Within vdW-DF2, NaHSe (I4mm) is found to have an electron effective mass of 0.29 mₑ.
B3 BeTe was studied in r²SCAN+D3(BJ), where its enthalpy of formation equals -0.45 eV per atom.
Within GW (G₀W₀@r²SCAN), Mg3ZnO4 (Pm-3m) (-1.5% uniaxial strain along [111]) is found to have a computed direct band gap of 5.998 eV.
A-type Y₂O₃ was studied in LDA, where its static k value equals 18.0. In experiments on Y2O3 (Ia-3), the static permittivity is 15 (gate dielectric).